Calculated properties

crystal & symmetry & system & functional & remark & emission FWHM at 300 K for electron capture in charge state 0 [eV] \\
\hline
Zn$_{2}$SnO$_{4}$ (dizinc stannate) & P4$_{1}$22, No. 91 & In$_{\mathrm{Sn}}$ defect & DD-RSH-CAM & a charge may not be stable; this method missed its lab check on levels & 0.73 \\